DFT results

We ran GGA-PBE on Al2SiO5 [#63] (remark: doubtful: it includes the strain energy of another functional's geometry) and found that its formation energy is -2.80 eV per atom. When Al2SiO5 (sillimanite, Pnma) is measured, the formation enthalpy is -2587.8 kJ/mol (298 K). When Pb2Ge2Se2STe3 [#8] is calculated with GGA-PBEsol (remark: doubtful: it includes the strain energy of another functional's geometry), the formation energy is -0.15 eV per atom. When Cs2Pb2Cl3I2Br [#47] is calculated with MACE-MPA-0 (machine-learned potential), the formation energy is -1.44 eV per atom. When a sheet of NbWSe4 [Cm] (1 layer) is calculated with PET-OMAD-S (machine-learned potential) (remark: doubtful: it includes the strain energy of another functional's geometry), the formation energy is -0.74 eV per atom. We ran RPBE on ordered Hf0.5Zr0.5Fe2 [#187] (remark: doubtful: it includes the strain energy of another functional's geometry) and found that its formation energy is -0.24 eV per atom. When FeCoNi [#44] is calculated with SevenNet-0 (machine-learned potential), the formation energy is -0.04 eV per atom. We ran r2SCAN+rVV10 on Li6MnCl8 [Fm-3m] and found that its formation energy is -2.04 eV per atom. We ran GGA-PBE on Ga4Al4Si3GeO20 [#1] and found that its formation energy is -2.43 eV per atom. When a sheet of As2S3 [P-1] (1 layer) is calculated with DFT-LDA (remark: doubtful: it includes the strain energy of another functional's geometry), the formation energy is -0.09 eV per atom. We ran PET-MAD-S 1.6 (machine-learned potential) on ordered HfSi0.5Sn0.5 [#11] and found that its formation energy is -0.54 eV per atom. We ran revPBE on a freestanding sheet of Ga6Te4SeS (remark: doubtful: it includes the strain energy of another functional's geometry) and found that its formation energy is -0.45 eV per atom. When a freestanding sheet of Ge2NBr [#31] (1 layer) is calculated with rev-vdW-DF2, the formation energy is -0.16 eV per atom. We ran GGA-PBEsol on BaSrTiSnO6 [#82] and found that its formation energy is -2.80 eV per atom. When InAl3O6 [R3] is calculated with GGA-PBEsol, the formation energy is -2.68 eV per atom. We ran revTPSS on SnBiSbTe4 [#160] (remark: doubtful: it includes the strain energy of another functional's geometry) and found that its formation energy is -0.23 eV per atom. When HfZr5Si2O16 [#119] is calculated with LAK (remark: doubtful: it includes the strain energy of another functional's geometry), the formation energy is -3.60 eV per atom. When Sn3Ge6Se4S2Te3 [#8] is calculated with PET-OMAD-S (machine-learned potential), the formation energy is -0.25 eV per atom. When ScTaS6 [#6] is calculated with r²SCAN (remark: doubtful: it includes the strain energy of another functional's geometry), the formation energy is -1.15 eV per atom. We ran PET-OMat-S+D3(BJ) (machine-learned potential) on Sn2Pt2S7Se [#8] and found that its formation energy is -0.50 eV per atom. When CsKZnS2O6 [#160] is calculated with GGA-PBEsol, the formation energy is -1.62 eV per atom. We ran DFT-LDA on potarite (PdHg) [#123] and found that its formation energy is -0.27 eV per atom. Measurements on it find a formation enthalpy of -11.3 kcal/mol. We ran GGA-PBE on Al6P3SbAs2 [Pm] and found that its formation energy is -0.47 eV per atom. When Ge3Sn3N8 [C2] is calculated with r²SCAN (remark: doubtful: it includes the strain energy of another functional's geometry), the formation energy is 0.09 eV per atom. When Sn2CGe [#160] is calculated with GGA-PBE, the formation energy is 0.64 eV per atom.